Computed values

| Crystal | Space group | Case | Functional | Remark | Result |
|---|---|---|---|---|---|
| Au3In4Sb2 | Immm | (010) surface, 9.4 Å film | HSE06 hybrid DFT | doubtful: it includes the strain energy of another functional's geometry | surface formation energy 0.43 J m-2 |
| rhombohedral AlP$_{3}$(10$\bar{1}$1) surface | R$\bar{3}$m | t$_{film}$ = 10.2 Å | DFT-LDA | - | conduction band minimum below the vacuum level 4.28 eV |
| Ca2Au2PSb | P3m1 | (11-20) surface, 4.4 Å film | HSE06 hybrid DFT | doubtful: it includes the strain energy of another functional's geometry | surface formation energy 0.68 J m-2 |
| triclinic Si$_{3}$GeS$_{8}$ | P1 | - | r²SCAN+D3(BJ) | - | volume per atom 23.2 Å³/atom |
| ordered CdS0.25Se0.25Te0.5 | I-42m | Cl substituting for Se (ClSe), 1 in 4 | r2SCAN meta-GGA | - | calculated width of the largest electronic gap close to E$_{F}$ 0.915 eV; calculated E$_{LUMO}$ − E$_{HOMO}$ 0.000 eV |
| rhombohedral Ti$_{5}$C$_{3}$Si$_{2}$ | R$\bar{3}$m | Ta-for-Ti substitution (site 1 of 3), on 1 of 20 sublattice sites | mBEEF | doubtful: it includes the strain energy of another functional's geometry | substitution energy 0.34 eV |
| orthorhombic Ca$_{2}$VN$_{3}$ | Cmc2$_{1}$ | Ta-for-vanadium substitution, on 1 of 6 sublattice sites | r²SCAN+rVV10 | - | substitution energy -0.49 eV |
| hexagonal Mg$_{6}$ZnIn$_{2}$ | P$\bar{6}$2m | Cd-for-Mg substitution (12-fold site), on 1 of 18 sublattice sites | DFT (PBEsol) | - | density of states within about 0.4 eV of the Fermi energy 0.391 states/eV per atom |
| WFePt2 | P4/mmm | (110) surface, 7.7 Å film | MACE-MPA-0 (machine-learned potential) | - | surface formation energy 2.27 J m-2 |
| Y4InSe2S | I4/mmm | - | r2SCAN meta-GGA | - | volume per atom 24.8 Å³/atom |
| rhombohedral Pt$_{3}$Ni(11$\bar{2}$0) surface | R$\bar{3}$m | t$_{film}$ = 8.2 Å | DFT (PBEsol) | - | total magnetic moment per atom 0.37 μB/atom |
| monoclinic Co$_{7}$Ga$_{3}$(1 0 0) surface | C2/m | t$_{film}$ = 11.3 Å | DFT (PBEsol) | doubtful: the cells may differ in a second way, such as a distortion that only some of them made, so their differences needn't come from the stated change | work function Φ 4.71 eV |